DFT results

We ran r2SCAN on Sc5BSe4 (space group #12) and found that its ρ_calc is 4.71 g/cc, its energy relative to the most stable decomposition products is 14 meV per atom, its cohesive energy of the solid is 5.29 eV atom⁻¹ and its D(EF) is 0.33 per eV per atom.